Calculated properties

| formula | case | functional | remark | result |
|---|---|---|---|---|
| Mg_Hf defect near the interface between amorphous HfO2 and the amorphous InGaZn4O7 beneath it | within a-HfO2, 0.7 Å beyond interface 1, first shell of 5 O | HSE06 hybrid DFT | one site in one model; involves a charge at which the stack's own anions bond to each other; not converged with the cell's size; this method missed its lab check | thermodynamic transition level ε(+2/0) relative to the valence band maximum of amorphous InGaZn4O7 1.50 eV; thermodynamic transition level (+2/0), energy below the conduction band minimum of amorphous InGaZn4O7 0.98 eV; thermodynamic transition level ε(+2/0) relative to the valence band maximum of amorphous HfO2 1.22 eV; thermodynamic transition level (+2/0), energy below the conduction band minimum of amorphous HfO2 4.33 eV; thermodynamic transition level ε(0/-2) relative to the valence band maximum of amorphous InGaZn4O7 1.70 eV; thermodynamic transition level (0/-2), energy below the conduction band minimum of amorphous InGaZn4O7 0.78 eV |
| Ga2O3 glass | reaction Ga-O + H2S → Ga-SH + H-O of one molecule with one Ga-O bond, at the TS for cleavage of one typical Ga–O bond (length 1.85 Å, Ga–O–Ga angle 126°, Ga center bound to 5 O, departing O to 2 Ga) | r²SCAN+rVV10 | a learned potential made the glass; other bonds change too; the attacked bond doesn't fully break | Ga(attacked)–O(leaving) distance 1.84 Å; interatomic distance from the attacked Ga center to the S of the reacting molecule 3.14 Å; separation between the incoming molecule's S and the transferred H 1.43 Å; distance d(O–H) between the leaving and transferred atoms 1.50 Å |